DFT results

initially bare Mo(110), then modified (added S: 4.8 per nm²), recoil ejection of MoS from the surface, kick along the outward normal to the group MoS as a whole with ligands that it shared with its neighbours, which has 10 Mo-Mo, 1 Mo-S and 2 S-Mo bonds to the surface and whose Mo lies 1.74 Å below the highest atom, 0.84 nm² cell at 0 K, one trajectory after a recoil of 11.47 eV by r2SCAN molecular dynamics → magnetic moment within the MoS's atomic spheres (at 131.94 fs) 2.80 μB, magnetic moment within the MoS's atomic spheres (at 166.96 fs) 3.16 μB, magnetic moment within the MoS's atomic spheres (at 208.21 fs) 3.08 μB